r2SCAN+rVV10 predicts that orthorhombic Ge₈SiC (Imm2) (sheared by +3.38% between the [100] and [010] axes) (remark: doubtful) has a density of states within about 0.2 eV of the Fermi level of 0.055 states/eV per atom.
PBE predicts that trigonal WSiC₂ (P3m1) (biaxially strained by +2.4% in the (101̄0) plane) has a density of states within about 0.2 eV of the Fermi level of 0.362 states/eV per atom, an energy relative to the unstrained cell of 19.65 meV/atom and a mean in-plane stress, positive in tension of 11.01 GPa.
PBEsol gives tetragonal MnFePd₆ (P4/mmm) a density of states within about 0.2 eV of the Fermi level of 0.722 states/eV per atom, a spin polarisation near the Fermi level of -11.09 % and a largest spin moment on one atom of 3.833 μB.
SCAN gives tetragonal Fe₅Rh₄Cu (P4/m) a density of states within about 0.2 eV of the Fermi level of 0.784 states/eV per atom, a spin polarisation near the Fermi level of -72.03 % and a largest spin moment on one atom of 3.373 μB.
PBEsol gives tetragonal Sr₂CoVO₆ (P4/mmm) (16 GPa) a density of states within about 0.2 eV of the Fermi level of 0.388 states/eV per atom and a spin polarisation near the Fermi level of -65.88 %.
r2SCAN+rVV10 predicts that trigonal Pt₂SSe₃ (P3m1) (remark: doubtful) has a density of states within about 0.2 eV of the Fermi level of 0.137 states/eV per atom.
PBE+D3(BJ) predicts that orthorhombic gold dioxide (Cmcm) has a density of states within about 0.2 eV of the Fermi level of 0.773 states/eV per atom.
LDA gives PdAuSn2 (P-3m1) a density of states within about 0.2 eV of the Fermi level of 0.351 states/eV per atom and a mean Fermi velocity of 9.520 10⁵ m/s.